Relaxed structures from a DFT study of C on Si's site at the C core of the basal 90° Shockley partial in SiC (P63mc)

They can include metastable forms and reference structures, such as a clean host or a free molecule. Learned potentials proposed many of the starting structures, and made any amorphous part.

The defect in the dipole's cell (C449Si447, charge +1, net moment 1 μB), relaxed in r2SCAN:
896
Lattice="19.5527 -20.1928 -1.5565 17.7566 20.1928 1.5522 0 0 12.3107" pbc="T T T"
C 8.897 -2.813 -0.074
C 17.582 -17.965 -0.014
Si 19.372 -17.342 -0.01
C 19.456 -15.449 -0.011
Si 15.939 -14.795 -0.011
Si 21.243 -14.823 -0.013
C 15.969 -12.903 -0.011
C 21.283 -12.921 -0.014
Si 14.205 -12.275 -0.01
Si 19.511 -12.287 -0.012
Si 24.852 -12.309 -0.021
C 14.202 -10.399 -0.011
C 19.518 -10.395 -0.011
C 24.864 -10.398 -0.015
Si 12.427 -9.792 -0.011
Si 17.741 -9.764 -0.01
Si 23.082 -9.755 -0.012
Si 28.432 -9.759 -0.016
C 12.405 -7.912 -0.016
C 17.716 -7.871 -0.009
C 23.073 -7.844 -0.009
C 28.442 -7.831 -0.009
Si 8.879 -7.396 -0.026
Si 14.167 -7.281 -0.011
Si 19.487 -7.24 -0.009
Si 24.856 -7.198 -0.009
Si 30.235 -7.204 -0.017
C 8.88 -5.555 -0.045
C 14.118 -5.401 -0.009
C 19.43 -5.35 -0.008
C 24.827 -5.286 -0.003
C 30.262 -5.288 -0.02
Si 10.603 -4.902 -0.017
Si 5.399 -4.82 -0.014
Si 15.866 -4.746 -0.006
Si 21.197 -4.706 -0.009
Si 32.083 -4.688 -0.011
Si 26.618 -4.618 0.031
C 10.369 -2.989 -0.018
C 5.478 -2.935 -0.014
C 15.752 -2.855 -0.001
C 21.079 -2.811 -0.011
C 32.167 -2.783 -0.016
Si 3.785 -2.236 0.014
Si 13.968 -2.246 0.003
Si 19.26 -2.197 -0.006
Si 24.64 -2.116 0.012
Si 30.377 -2.107 -0.028
C 13.798 -0.362 0.028
C 19.054 -0.312 -0.003
C 36.017 -0.303 -0.006
C 26.562 -2.684 0.092
C 4.064 -0.346 0.068
Si 5.939 0.247 0.119
Si 12.026 0.245 0.077
Si 27.17 0.536 0.372
C 8.143 -3.049 1.22
Si 9.42 0.191 1.157
Si 25.078 0.533 1.405
C 8.967 2.085 1.401
C 20.235 -17.981 1.532
C 22.121 -15.467 1.527
C 16.807 -15.432 1.527
Si 23.92 -14.851 1.519
Si 18.585 -14.808 1.527
C 13.326 -12.882 1.529
C 18.622 -12.911 1.527
C 23.953 -12.94 1.52
Si 16.856 -12.281 1.527
Si 22.178 -12.295 1.524
C 11.549 -10.412 1.529
C 16.857 -10.396 1.527
C 22.189 -10.394 1.526
C 27.539 -10.408 1.522
Si 9.772 -9.82 1.531
Si 15.082 -9.775 1.528
Si 20.407 -9.761 1.528
Si 25.759 -9.754 1.524
C 9.763 -7.954 1.521
C 15.057 -7.89 1.526
C 20.387 -7.861 1.53
C 25.761 -7.832 1.529
Si 11.521 -7.326 1.525
Si 16.82 -7.255 1.529
Si 22.165 -7.225 1.53
Si 27.548 -7.187 1.534
C 6.253 -5.464 1.52
C 11.49 -5.446 1.522
C 16.763 -5.369 1.531
C 22.114 -5.33 1.531
C 27.556 -5.267 1.547
Si 8.024 -4.933 1.467
Si 13.23 -4.784 1.524
Si 18.52 -4.725 1.531
Si 23.889 -4.676 1.534
Si 29.385 -4.655 1.533
C 2.894 -2.873 1.544
C 13.107 -2.895 1.514
C 18.401 -2.832 1.533
C 23.771 -2.782 1.536
C 29.456 -2.758 1.534
Si 6.392 -2.369 1.485
Si 11.328 -2.303 1.518
Si 16.599 -2.215 1.538
Si 21.934 -2.175 1.533
Si 33.121 -2.173 1.528
C 1.352 -0.318 1.55
C 21.691 -0.293 1.53
C 33.365 -0.28 1.501
Si 19.893 0.328 1.54
Si 35.165 0.337 1.524
Si 29.928 0.394 1.525
C 3.356 2.193 1.549
C 14.385 2.18 1.549
C 19.724 2.22 1.542
Si 5.181 2.797 1.54
Si 10.754 2.758 1.51
Si 16.158 2.825 1.545
Si 21.469 2.864 1.54
Si 31.859 2.894 1.544
C 5.25 4.696 1.533
C 10.687 4.658 1.528
C 16.069 4.714 1.542
C 21.396 4.748 1.546
C 31.922 4.78 1.544
Si 7.056 5.31 1.506
Si 12.47 5.318 1.538
Si 17.839 5.356 1.543
Si 28.426 5.456 1.55
C 7.077 7.23 1.525
C 12.443 7.227 1.54
C 17.798 7.251 1.544
C 23.118 7.28 1.549
C 28.426 7.321 1.545
Si 10.655 7.856 1.536
Si 16.013 7.871 1.543
Si 21.341 7.884 1.546
C 10.658 9.773 1.541
C 16.007 9.765 1.545
C 21.328 9.764 1.545
C 26.642 9.773 1.542
Si 14.229 10.403 1.544
Si 19.556 10.394 1.545
Si 24.862 10.369 1.544
C 24.86 12.237 1.541
C 14.253 12.31 1.547
C 19.572 12.285 1.547
Si 16.041 12.93 1.548
Si 21.344 12.893 1.546
C 21.388 14.776 1.547
Si 27.661 -2.093 1.608
C 11.151 -0.422 1.574
C 16.392 -0.329 1.558
Si 3.157 0.303 1.565
Si 14.579 0.29 1.584
C 30.084 2.288 1.559
C 24.911 2.385 1.552
Si 26.663 2.989 1.603
C 26.665 4.846 1.575
Si 23.147 5.401 1.552
Si 26.65 7.91 1.551
C 16.099 14.824 1.55
Si 17.894 15.45 1.551
C 18.013 17.346 1.556
Si 16.261 17.995 1.553
C 6.752 -0.54 1.739
C 28.157 -0.239 1.738
C 8.285 -0.556 2.427
Si 8.823 -2.375 2.868
C 8.875 -5.486 3.029
Si 24.68 -2.12 3.045
C 24.408 -0.238 3.002
C 30.823 -0.249 3.015
Si 22.553 0.359 3.049
Si 7.942 2.717 2.964
C 7.956 4.638 3.021
C 17.578 -17.964 3.066
Si 19.368 -17.341 3.069
C 19.453 -15.448 3.067
Si 15.95 -14.781 3.067
Si 21.241 -14.823 3.065
C 15.976 -12.895 3.068
C 21.282 -12.921 3.063
Si 14.208 -12.276 3.069
Si 19.51 -12.287 3.066
Si 24.855 -12.311 3.056
C 14.203 -10.401 3.068
C 19.518 -10.395 3.067
C 24.866 -10.4 3.063
Si 12.429 -9.794 3.065
Si 17.739 -9.766 3.068
Si 23.083 -9.756 3.065
Si 28.432 -9.759 3.064
C 12.41 -7.919 3.059
C 17.714 -7.872 3.068
C 23.074 -7.845 3.068
C 28.442 -7.83 3.074
Si 8.879 -7.355 3.053
Si 14.168 -7.281 3.063
Si 19.485 -7.241 3.069
Si 24.857 -7.199 3.068
Si 30.235 -7.205 3.076
C 14.119 -5.401 3.06
C 19.427 -5.351 3.071
C 24.829 -5.289 3.069
C 30.264 -5.288 3.085
Si 5.41 -4.826 3.071
Si 10.614 -4.834 3.058
Si 15.864 -4.744 3.067
Si 21.194 -4.708 3.07
Si 32.09 -4.696 3.075
Si 26.62 -4.62 3.076
C 5.533 -2.949 3.052
C 10.571 -2.94 3.062
C 15.744 -2.851 3.067
C 21.072 -2.816 3.07
C 32.187 -2.801 3.08
C 26.57 -2.688 3.079
Si 3.804 -2.252 3.071
Si 13.95 -2.246 3.071
Si 19.256 -2.199 3.073
Si 30.415 -2.111 3.071
C 3.983 -0.355 3.105
C 13.69 -0.365 3.132
C 19.044 -0.315 3.072
C 36.007 -0.302 3.075
Si 5.772 0.232 3.134
Si 0.509 0.321 3.093
Si 17.248 0.312 3.085
Si 32.567 0.361 3.053
C 6.073 2.122 3.058
C 11.662 2.117 3.079
C 17.071 2.205 3.081
C 22.354 2.246 3.082
C 32.712 2.255 3.077
C 27.528 2.376 3.15
Si 2.488 2.83 3.091
Si 13.455 2.785 3.086
Si 18.826 2.843 3.079
Si 24.071 2.927 3.102
Si 34.487 2.871 3.077
Si 29.278 2.998 3.094
C 13.377 4.681 3.079
C 18.741 4.73 3.081
C 24.03 4.799 3.102
C 29.301 4.851 3.084
Si 9.759 5.28 3.062
Si 15.158 5.337 3.081
Si 20.501 5.372 3.083
Si 25.783 5.441 3.109
Si 31.071 5.435 3.083
C 9.758 7.208 3.073
C 15.122 7.239 3.082
C 20.463 7.261 3.084
C 25.769 7.309 3.094
Si 7.978 7.865 3.068
Si 13.333 7.862 3.081
Si 18.683 7.877 3.083
Si 23.992 7.897 3.089
Si 29.311 7.915 3.084
C 13.332 9.768 3.083
C 18.672 9.765 3.084
C 23.981 9.764 3.084
Si 11.553 10.421 3.081
Si 16.898 10.399 3.084
Si 22.208 10.384 3.084
C 11.569 12.344 3.085
C 16.92 12.297 3.086
C 22.214 12.267 3.084
Si 18.699 12.917 3.086
Si 23.985 12.852 3.079
Si 13.367 12.952 3.085
C 18.756 14.807 3.089
C 13.414 14.852 3.086
Si 20.538 15.425 3.088
Si 15.224 15.468 3.089
C 15.334 17.366 3.09
Si 18.915 17.979 3.097
Si 11.816 0.221 3.178
Si 27.877 0.563 3.444
Si 8.348 0.207 4.275
C 8.064 -3.015 4.478
Si 29.972 0.54 4.473
C 8.799 2.074 4.491
C 20.235 -17.98 4.606
C 22.121 -15.466 4.602
C 16.805 -15.434 4.606
Si 23.92 -14.851 4.593
Si 18.584 -14.809 4.606
C 13.322 -12.887 4.608
C 18.622 -12.912 4.606
C 23.953 -12.94 4.595
Si 16.856 -12.28 4.607
Si 22.178 -12.295 4.601
C 11.548 -10.407 4.606
C 16.856 -10.395 4.607
C 22.189 -10.394 4.604
C 27.538 -10.41 4.598
Si 9.771 -9.812 4.604
Si 15.081 -9.772 4.606
Si 20.407 -9.76 4.606
Si 25.759 -9.753 4.602
C 9.761 -7.945 4.592
C 15.054 -7.886 4.605
C 20.388 -7.859 4.607
C 25.76 -7.83 4.607
Si 11.524 -7.324 4.594
Si 16.818 -7.254 4.607
Si 22.167 -7.222 4.607
Si 27.544 -7.178 4.613
C 6.257 -5.468 4.602
C 11.5 -5.458 4.586
C 16.76 -5.368 4.608
C 22.12 -5.325 4.609
C 27.534 -5.243 4.626
Si 8.015 -4.875 4.565
Si 13.242 -4.796 4.604
Si 18.518 -4.725 4.609
Si 23.9 -4.669 4.607
Si 29.339 -4.604 4.61
C 2.912 -2.868 4.618
C 13.172 -2.917 4.61
C 18.397 -2.833 4.61
C 23.804 -2.766 4.599
C 29.339 -2.63 4.606
Si 11.412 -2.362 4.63
Si 6.386 -2.302 4.602
Si 16.596 -2.216 4.612
Si 21.944 -2.173 4.603
Si 33.133 -2.174 4.611
C 1.369 -0.319 4.639
C 16.399 -0.331 4.62
C 21.691 -0.294 4.58
C 33.366 -0.282 4.608
Si 14.593 0.287 4.635
Si 19.891 0.327 4.601
Si 35.164 0.337 4.618
Si 25.118 0.386 4.6
C 3.372 2.185 4.631
C 14.396 2.179 4.619
C 19.719 2.219 4.616
C 24.958 2.284 4.633
C 30.142 2.391 4.623
Si 10.685 2.686 4.592
Si 5.204 2.779 4.621
Si 16.162 2.825 4.619
Si 21.462 2.864 4.618
Si 31.893 2.936 4.618
C 10.655 4.618 4.606
C 5.258 4.683 4.611
C 16.072 4.714 4.619
C 21.393 4.749 4.622
C 31.941 4.81 4.62
Si 7.064 5.294 4.584
Si 12.453 5.298 4.614
Si 17.841 5.356 4.62
Si 23.14 5.413 4.629
Si 28.426 5.446 4.633
C 7.08 7.22 4.602
C 12.436 7.216 4.617
C 17.799 7.251 4.621
C 23.113 7.288 4.627
C 28.426 7.315 4.625
Si 10.653 7.856 4.613
Si 16.014 7.871 4.62
Si 21.338 7.887 4.624
Si 26.65 7.909 4.63
C 10.658 9.773 4.618
C 16.007 9.766 4.622
C 21.326 9.765 4.623
C 26.642 9.771 4.622
Si 14.23 10.406 4.621
Si 19.555 10.394 4.623
Si 24.866 10.376 4.622
C 24.864 12.249 4.617
C 14.252 12.312 4.623
C 19.571 12.285 4.624
Si 16.041 12.931 4.625
Si 21.344 12.894 4.624
C 16.099 14.825 4.627
C 21.392 14.777 4.624
Si 17.894 15.451 4.629
C 18.011 17.349 4.635
Si 16.258 17.995 4.631
Si 27.379 -2.064 4.674
C 6.605 -0.409 4.673
Si 3.186 0.295 4.663
Si 26.669 2.971 4.677
C 26.663 4.833 4.651
C 11.023 -0.535 4.83
C 26.894 -0.233 4.799
C 9.484 -0.557 5.505
Si 8.976 -2.387 5.974
C 17.582 -17.965 6.141
Si 19.372 -17.342 6.145
C 19.456 -15.449 6.144
Si 15.939 -14.794 6.145
Si 21.244 -14.824 6.142
C 15.969 -12.903 6.145
C 21.283 -12.921 6.141
Si 14.205 -12.274 6.145
Si 19.511 -12.287 6.143
Si 24.852 -12.309 6.134
C 14.202 -10.398 6.145
C 19.518 -10.394 6.144
C 24.864 -10.398 6.14
Si 12.427 -9.789 6.145
Si 17.74 -9.764 6.145
Si 23.082 -9.755 6.143
Si 28.432 -9.76 6.139
C 12.405 -7.913 6.141
C 17.714 -7.87 6.146
C 23.073 -7.844 6.146
C 28.442 -7.831 6.146
Si 8.877 -7.355 6.128
Si 14.166 -7.281 6.146
Si 19.485 -7.239 6.146
Si 24.856 -7.198 6.147
Si 30.235 -7.204 6.138
C 8.885 -5.502 6.103
C 14.12 -5.402 6.149
C 19.427 -5.349 6.148
C 30.262 -5.288 6.135
Si 10.639 -4.887 6.141
Si 5.41 -4.817 6.139
Si 15.867 -4.747 6.15
Si 21.195 -4.706 6.147
Si 32.083 -4.688 6.145
C 10.65 -3.056 6.148
C 5.508 -2.93 6.139
C 21.076 -2.811 6.144
C 32.167 -2.783 6.14
Si 19.255 -2.198 6.149
Si 30.377 -2.107 6.127
C 24.232 -0.262 6.104
C 36.02 -0.304 6.15
C 30.646 -0.216 6.08
Si 22.489 0.349 6.129
Si 32.5 0.371 6.125
C 11.689 2.121 6.136
Si 7.953 2.721 6.081
Si 13.467 2.797 6.15
C 7.96 4.641 6.12
Si 9.76 5.284 6.141
Si 7.978 7.864 6.144
C 24.826 -5.286 6.152
Si 26.617 -4.618 6.187
C 15.763 -2.856 6.156
C 26.562 -2.684 6.247
Si 13.983 -2.252 6.158
Si 3.804 -2.24 6.167
Si 24.639 -2.116 6.168
C 13.782 -0.366 6.179
C 4.066 -0.349 6.222
C 19.052 -0.313 6.151
Si 11.993 0.233 6.217
Si 0.506 0.321 6.167
Si 17.241 0.31 6.163
C 6.103 2.135 6.177
C 17.067 2.203 6.161
C 22.345 2.245 6.152
C 32.701 2.257 6.156
C 27.515 2.353 6.228
Si 2.487 2.832 6.165
Si 18.825 2.84 6.158
Si 24.066 2.932 6.156
Si 29.269 2.946 6.177
Si 34.483 2.868 6.158
C 13.382 4.688 6.154
C 18.74 4.728 6.16
C 24.027 4.801 6.161
C 29.294 4.82 6.17
Si 15.161 5.34 6.156
Si 20.501 5.371 6.162
Si 25.782 5.44 6.183
Si 31.064 5.425 6.161
C 9.759 7.21 6.15
C 15.124 7.241 6.158
C 20.462 7.26 6.163
C 25.768 7.308 6.171
Si 13.335 7.861 6.155
Si 18.683 7.877 6.161
Si 23.992 7.899 6.166
Si 29.31 7.919 6.161
C 13.334 9.766 6.158
C 18.672 9.765 6.162
C 23.982 9.767 6.161
Si 11.555 10.416 6.158
Si 16.898 10.399 6.161
Si 22.209 10.386 6.162
C 11.575 12.333 6.163
C 16.92 12.298 6.163
C 22.216 12.267 6.161
Si 13.37 12.949 6.165
Si 18.7 12.918 6.164
Si 23.987 12.858 6.158
C 13.421 14.849 6.168
C 18.758 14.809 6.166
Si 20.543 15.428 6.166
Si 15.228 15.467 6.168
C 15.343 17.365 6.172
Si 18.927 17.979 6.173
Si 5.937 0.241 6.265
Si 27.17 0.536 6.527
Si 9.409 0.207 7.344
Si 8.024 -4.877 7.625
C 8.082 -3.028 7.561
Si 25.078 0.533 7.56
C 8.969 2.093 7.562
C 20.235 -17.981 7.687
C 22.121 -15.467 7.682
C 16.807 -15.431 7.682
Si 23.92 -14.851 7.674
Si 18.585 -14.808 7.682
C 13.325 -12.88 7.685
C 18.622 -12.911 7.682
C 23.954 -12.94 7.674
Si 16.855 -12.28 7.682
Si 22.178 -12.295 7.679
C 11.546 -10.406 7.686
C 16.856 -10.395 7.683
C 22.189 -10.394 7.682
C 27.539 -10.408 7.677
Si 9.769 -9.807 7.684
Si 15.081 -9.774 7.685
Si 20.406 -9.761 7.683
Si 25.759 -9.754 7.679
C 9.758 -7.936 7.676
C 15.055 -7.888 7.685
C 20.387 -7.861 7.685
C 25.761 -7.832 7.684
Si 11.524 -7.323 7.687
Si 16.819 -7.254 7.686
Si 22.164 -7.225 7.685
Si 27.548 -7.187 7.69
C 6.258 -5.459 7.678
C 11.5 -5.459 7.691
C 16.761 -5.368 7.69
C 22.113 -5.33 7.686
C 27.556 -5.267 7.702
Si 13.235 -4.783 7.688
Si 18.519 -4.725 7.689
Si 23.889 -4.676 7.689
Si 29.385 -4.655 7.688
C 2.918 -2.872 7.708
C 13.156 -2.893 7.699
C 18.398 -2.832 7.692
C 23.77 -2.782 7.691
C 29.456 -2.758 7.689
Si 6.385 -2.36 7.689
Si 11.392 -2.303 7.675
Si 16.596 -2.216 7.701
Si 21.933 -2.175 7.688
Si 33.122 -2.173 7.683
C 11.156 -0.417 7.741
C 1.357 -0.319 7.706
C 16.391 -0.331 7.712
C 21.69 -0.293 7.685
C 33.366 -0.28 7.656
Si 3.161 0.299 7.721
Si 14.578 0.286 7.732
Si 19.892 0.327 7.694
Si 35.166 0.336 7.679
Si 29.928 0.394 7.68
C 3.359 2.19 7.705
C 14.383 2.178 7.702
C 19.724 2.22 7.696
C 30.084 2.289 7.714
C 24.911 2.385 7.708
Si 5.184 2.795 7.694
Si 10.755 2.761 7.665
Si 16.156 2.823 7.699
Si 21.469 2.864 7.695
Si 31.859 2.894 7.7
C 5.251 4.694 7.688
C 10.689 4.66 7.683
C 16.068 4.713 7.697
C 21.395 4.748 7.701
C 26.665 4.846 7.731
C 31.921 4.781 7.699
Si 7.057 5.309 7.658
Si 12.471 5.319 7.692
Si 17.839 5.355 7.698
Si 23.146 5.401 7.708
Si 28.426 5.457 7.705
C 7.078 7.229 7.679
C 12.444 7.227 7.695
C 17.798 7.251 7.699
C 23.118 7.281 7.705
C 28.425 7.324 7.7
Si 10.655 7.856 7.691
Si 16.013 7.871 7.698
Si 21.341 7.885 7.702
Si 26.65 7.913 7.707
C 10.658 9.773 7.696
C 16.007 9.766 7.7
C 21.328 9.764 7.701
C 26.642 9.777 7.699
Si 14.23 10.404 7.699
Si 19.557 10.395 7.7
Si 24.865 10.379 7.699
C 24.863 12.249 7.696
C 14.253 12.31 7.702
C 19.573 12.286 7.702
Si 16.042 12.93 7.703
Si 21.346 12.895 7.701
C 16.102 14.825 7.706
C 21.393 14.779 7.702
Si 17.898 15.45 7.707
C 18.023 17.346 7.713
Si 16.267 17.994 7.709
Si 27.661 -2.093 7.763
Si 26.663 2.99 7.759
C 6.745 -0.525 7.904
C 28.157 -0.239 7.893
C 8.263 -0.523 8.608
Si 8.821 -2.346 9.125
Si 7.939 2.727 9.115
C 17.577 -17.964 9.221
Si 19.368 -17.341 9.223
C 19.453 -15.448 9.221
Si 15.95 -14.781 9.222
Si 21.241 -14.822 9.22
C 15.976 -12.895 9.223
C 21.282 -12.92 9.219
Si 14.207 -12.276 9.225
Si 19.51 -12.287 9.221
Si 24.854 -12.311 9.211
C 14.203 -10.4 9.224
C 19.518 -10.395 9.222
C 24.866 -10.399 9.218
Si 12.429 -9.793 9.224
Si 17.739 -9.766 9.223
Si 23.083 -9.756 9.22
Si 28.432 -9.759 9.219
C 12.41 -7.918 9.222
C 17.714 -7.872 9.224
C 23.074 -7.845 9.223
C 28.442 -7.83 9.229
Si 8.876 -7.341 9.212
Si 14.167 -7.279 9.224
Si 19.485 -7.241 9.224
Si 24.857 -7.199 9.223
Si 30.235 -7.205 9.231
C 8.869 -5.462 9.197
C 14.117 -5.397 9.228
C 19.428 -5.351 9.227
C 24.829 -5.289 9.224
C 30.264 -5.288 9.24
Si 5.419 -4.821 9.229
Si 10.612 -4.825 9.207
Si 15.863 -4.744 9.231
Si 21.194 -4.708 9.226
Si 32.09 -4.696 9.23
Si 26.62 -4.62 9.231
C 10.568 -2.926 9.207
C 15.742 -2.851 9.243
C 21.073 -2.816 9.226
C 32.187 -2.801 9.234
C 26.57 -2.688 9.234
Si 19.257 -2.199 9.23
Si 24.68 -2.12 9.2
Si 30.415 -2.111 9.226
C 19.044 -0.315 9.227
C 36.008 -0.302 9.23
C 24.408 -0.238 9.157
C 30.823 -0.249 9.17
Si 0.509 0.321 9.248
Si 17.248 0.313 9.239
Si 22.553 0.359 9.204
Si 32.567 0.361 9.208
C 6.073 2.126 9.22
C 11.666 2.123 9.237
C 17.07 2.205 9.236
C 22.354 2.246 9.237
C 32.712 2.256 9.232
Si 2.489 2.83 9.245
Si 13.46 2.789 9.242
Si 18.826 2.844 9.233
Si 34.487 2.871 9.232
Si 29.278 2.998 9.249
C 7.956 4.644 9.177
C 13.379 4.684 9.234
C 18.741 4.73 9.236
C 29.3 4.852 9.239
Si 9.761 5.283 9.217
Si 15.16 5.338 9.236
Si 20.501 5.372 9.239
Si 31.07 5.437 9.238
C 9.759 7.209 9.229
C 15.122 7.24 9.237
C 20.462 7.262 9.24
C 25.769 7.31 9.248
Si 7.978 7.865 9.223
Si 13.334 7.863 9.236
Si 18.683 7.878 9.238
Si 23.993 7.9 9.244
Si 29.309 7.919 9.24
C 13.332 9.769 9.238
C 18.672 9.765 9.239
C 23.982 9.769 9.239
Si 11.553 10.421 9.236
Si 16.899 10.4 9.239
Si 22.209 10.387 9.239
C 11.569 12.344 9.24
C 16.921 12.298 9.241
C 22.216 12.269 9.239
Si 18.701 12.918 9.242
Si 23.987 12.864 9.233
Si 13.368 12.952 9.24
C 18.761 14.809 9.245
C 13.415 14.852 9.241
Si 20.547 15.426 9.245
Si 15.225 15.468 9.244
C 15.336 17.366 9.244
C 5.559 -2.942 9.265
Si 3.817 -2.252 9.253
Si 13.948 -2.245 9.253
C 3.984 -0.354 9.268
C 13.708 -0.362 9.29
Si 5.767 0.237 9.297
Si 11.86 0.231 9.315
C 27.528 2.377 9.305
Si 24.071 2.927 9.257
C 24.03 4.8 9.257
Si 25.782 5.442 9.264
Si 18.929 17.978 9.256
Si 27.877 0.563 9.599
Si 8.32 0.231 10.384
Si 29.972 0.54 10.629
Si 23.919 -14.849 10.749
C 9.762 -7.952 10.743
C 11.487 -5.44 10.75
C 21.691 -0.293 10.735
C 8.793 2.102 10.656
Si 7.063 5.297 10.74
C 20.233 -17.979 10.761
Si 22.038 -17.359 10.764
C 22.12 -15.465 10.757
C 16.805 -15.434 10.761
Si 18.584 -14.809 10.762
C 13.322 -12.889 10.763
C 18.622 -12.912 10.761
C 23.953 -12.939 10.751
Si 16.856 -12.28 10.762
Si 22.177 -12.294 10.757
C 11.548 -10.411 10.762
C 16.857 -10.395 10.763
C 22.189 -10.394 10.759
C 27.538 -10.409 10.754
Si 9.772 -9.818 10.755
Si 15.082 -9.773 10.762
Si 20.407 -9.76 10.761
Si 25.759 -9.753 10.758
C 15.056 -7.887 10.762
C 20.389 -7.859 10.762
C 25.759 -7.83 10.763
Si 11.52 -7.323 10.753
Si 16.82 -7.255 10.763
Si 22.167 -7.222 10.762
Si 27.543 -7.178 10.768
C 6.262 -5.461 10.765
C 16.763 -5.369 10.766
C 22.121 -5.325 10.764
C 27.534 -5.243 10.781
Si 8.023 -4.896 10.754
Si 13.231 -4.788 10.767
Si 18.52 -4.725 10.766
Si 23.901 -4.669 10.762
Si 29.339 -4.604 10.765
C 2.901 -2.867 10.779
C 13.106 -2.903 10.795
C 18.4 -2.833 10.769
C 23.805 -2.766 10.754
C 29.339 -2.63 10.761
Si 6.417 -2.296 10.828
Si 11.322 -2.347 10.79
Si 16.601 -2.215 10.774
Si 21.946 -2.173 10.758
Si 33.132 -2.174 10.765
Si 27.379 -2.064 10.829
C 6.615 -0.406 10.845
C 1.367 -0.318 10.796
C 16.406 -0.329 10.778
C 33.365 -0.282 10.762
Si 3.183 0.299 10.821
Si 14.604 0.293 10.793
Si 19.892 0.328 10.757
Si 35.163 0.338 10.772
Si 25.118 0.386 10.755
C 3.371 2.187 10.787
C 14.4 2.184 10.776
C 19.719 2.22 10.771
C 24.958 2.284 10.789
C 30.142 2.391 10.778
Si 10.693 2.696 10.752
Si 5.202 2.784 10.779
Si 16.166 2.828 10.775
Si 21.463 2.864 10.773
Si 31.893 2.937 10.773
Si 26.669 2.971 10.832
C 10.658 4.623 10.763
C 5.258 4.686 10.767
C 16.073 4.716 10.774
C 21.393 4.75 10.777
C 26.663 4.833 10.806
C 31.941 4.81 10.775
Si 12.456 5.301 10.77
Si 17.842 5.358 10.775
Si 23.14 5.413 10.784
Si 28.426 5.446 10.788
C 7.08 7.222 10.758
C 12.436 7.218 10.772
C 17.8 7.252 10.777
C 23.113 7.288 10.781
C 28.425 7.316 10.781
Si 10.653 7.857 10.769
Si 16.015 7.872 10.775
Si 21.338 7.888 10.779
Si 26.65 7.91 10.784
C 10.658 9.774 10.773
C 16.008 9.767 10.777
C 21.327 9.766 10.778
C 26.641 9.772 10.774
Si 14.23 10.406 10.776
Si 19.556 10.396 10.778
Si 24.866 10.38 10.776
C 14.253 12.313 10.779
C 19.573 12.287 10.78
C 24.865 12.255 10.773
Si 16.041 12.931 10.78
Si 21.347 12.897 10.779
C 16.1 14.826 10.782
C 21.398 14.781 10.783
Si 17.895 15.451 10.783
C 18.013 17.349 10.788
Si 16.259 17.995 10.785
C 8.162 -2.963 10.909
C 11.05 -0.477 10.974
C 26.894 -0.233 10.954
C 9.643 -0.294 11.516
C 30.645 -0.216 12.235
Si 7.948 2.729 12.245
C 24.233 -0.262 12.259
Si 0.503 0.323 12.322
Si 17.243 0.313 12.32
Si 22.489 0.349 12.285
Si 32.5 0.371 12.28
C 6.1 2.14 12.334
C 11.699 2.127 12.296
C 17.068 2.205 12.317
C 22.345 2.245 12.307
C 32.7 2.257 12.311
Si 13.474 2.804 12.307
Si 18.827 2.841 12.314
Si 24.066 2.932 12.311
Si 29.269 2.946 12.332
Si 34.483 2.868 12.313
C 7.959 4.647 12.279
C 13.385 4.693 12.31
C 18.741 4.729 12.315
C 24.027 4.801 12.316
C 29.294 4.82 12.325
Si 9.76 5.286 12.298
Si 15.163 5.343 12.311
Si 20.501 5.371 12.317
Si 25.782 5.439 12.338
Si 31.064 5.424 12.316
C 9.759 7.211 12.306
C 15.125 7.242 12.313
C 20.463 7.261 12.318
C 25.768 7.308 12.325
Si 7.978 7.865 12.3
Si 13.335 7.862 12.311
Si 18.683 7.878 12.316
Si 23.992 7.897 12.32
Si 29.31 7.917 12.317
C 13.334 9.766 12.313
C 18.672 9.765 12.317
C 23.981 9.766 12.314
Si 11.555 10.416 12.314
Si 16.898 10.399 12.317
Si 22.209 10.386 12.316
C 11.575 12.333 12.318
C 16.92 12.298 12.319
C 22.218 12.269 12.317
Si 13.37 12.95 12.32
Si 18.7 12.918 12.319
Si 23.99 12.856 12.315
C 13.42 14.849 12.323
C 18.757 14.809 12.322
Si 20.54 15.428 12.322
Si 15.227 15.467 12.322
C 15.341 17.365 12.325
Si 18.919 17.98 12.329
C 27.515 2.353 12.384
